Simulation summary

LiCa₅Cd₅Sn (space group Imm2, No. 44) was studied in MACE-MPA-0 (machine-learned potential), where its bulk modulus equals 27 GPa. MgZn₃S₄ (space group P-43m, No. 215) was studied in PBEsol, where its bulk modulus equals 73 GPa.